r2SCAN run on a-In–Ga–Zn–O with cation ratio In:Ga:Zn = 1:3:2, O atom (bonded to 2 In and 1 Ga; 3.93 Å from the defect) at an O vacancy holding one H (charge -1; as H on metal; the missing O was bonded to 1 In and 2 Ga; nearest metals Ga at 1.5 Å, Ga at 1.7 Å, In at 2.7 Å, Zn at 3.1 Å and In at 3.5 Å) (remark: not checked against measurements; a learned potential made the glass; metals trap two of the electrons, and in HSE06 such forms are almost never as stable as charge +1; without the cell's charged background, about 0.2 eV higher per unit of positive charge; with the core hole its sign may differ) finished: initial-state chemical shift of the O 1s binding energy from its mean in the defect-free film = -0.25 eV, O 1s binding energy shift in the initial-state approximation, relative to the same atom without the defect = -0.11 eV